{"formula": "monoclinic Ge₂BiSb₃Te₈", "sg": "Cm", "case": "at 4 gigapascals", "xc": "r2SCAN meta-GGA", "longest Sb bond length in the first coordination shell [Å]": 3.182, "dilatation ΔV/V [%]": -8.783}
{"formula": "triclinic Sb₄SeTe₅", "sg": "P1", "case": "biaxial ε∥ = +3%, (100) plane", "xc": "r²SCAN+D3(BJ)", "longest Sb bond length in the first coordination shell [Å]": 3.299, "strain component in the direction normal to (100) [%]": -1.339}
{"formula": "Ga3AlSb4", "sg": "Cm", "case": "-1.2% biaxial strain in the (001) plane", "xc": "DFT (PBEsol)", "longest Sb bond length in the first coordination shell [Å]": 2.660, "strain component in the direction normal to (001) [%]": 0.932}
{"formula": "Ga2Al2SbAs3", "sg": "Amm2", "case": "-0.75% uniaxial strain along [010]", "xc": "DFT (PBEsol)", "longest Sb bond length in the first coordination shell [Å]": 2.586, "average Poisson strain [%]": 0.187}